Crystal	Symmetry	Case	Functional	Remark	Surface energy σ [J/m²]	experiment
HfMoN<sub>2</sub>(11-20) surface	P-6m2, No. 187	d<sub>slab</sub> = 4.4 Å	GGA-PBEsol	-	2.58	-
InScO<sub>3</sub>(100) surface	C2/m, No. 12	d<sub>slab</sub> = 11.5 Å	AM05	doubtful: it includes the strain energy of another functional's geometry	0.87	-
corundum-type In<sub>2</sub>O<sub>3</sub>(0001) surface	R-3c, No. 167	d<sub>slab</sub> = 4.9 Å	SevenNet-0+D3(BJ) (machine-learned potential)	-	1.31	-
cubic YSn<sub>3</sub>(111) surface	-	d<sub>slab</sub> = 5.4 Å	DFT-LDA	-	0.71	-
Nb2WCrN2	P4mm	(110) surface, 8.7 Å film	GGA-PBE	doubtful	2.16	-
MnZnOTe	P3m1	(11-20) surface, 5.9 Å film	SevenNet-l3i5 (machine-learned potential)	-	0.12	-
HfTaC<sub>2</sub>(110) surface	P4/mmm, No. 123	d<sub>slab</sub> = 6.8 Å	DFT-LDA	doubtful: it includes the strain energy of another functional's geometry	1.96	-
AlBNAs(11-20) surface	R3m, No. 160	d<sub>slab</sub> = 9.8 Å	r²SCAN	doubtful: it includes the strain energy of another functional's geometry	1.14	-
C54 TiGe2	Fddd	(010) surface, 10.8 Å film	PET-OMAD-S (machine-learned potential)	-	1.58	-
LaMnSi<sub>2</sub>(001) surface	Cmcm, No. 63	d<sub>slab</sub> = 6.0 Å	GGA-PBEsol	-	1.54	-
In	I4/mmm	(001) surface, 9.2 Å film	MACE-MPA-0 (machine-learned potential)	doubtful	0.35	In (I4/mmm): mean surface energy 0.63 J/m² (generally measured just below the melting point)
Te-I(0001) surface	-	d<sub>slab</sub> = 6.0 Å	r²SCAN	-	0.29	-
hexagonal FeSe(10-10) surface	P6<sub>3</sub>/mmc, No. 194	d<sub>slab</sub> = 9.9 Å	CHGNet 0.3.0 (machine-learned potential)	-	0.35	-
Pd2Si	P-62m	(10-10) surface, 16.7 Å film	GGA-PBEsol	doubtful: it includes the strain energy of another functional's geometry	1.87	-
LaHg<sub>2</sub>(11-20) surface	P6/mmm, No. 191	d<sub>slab</sub> = 12.5 Å	PET-MAD-S 1.6 (machine-learned potential)	-	0.77	-
layered LiCoO2	R-3m	(11-20) surface, 5.7 Å film	GGA-PBEsol	doubtful: it includes the strain energy of another functional's geometry	2.24	-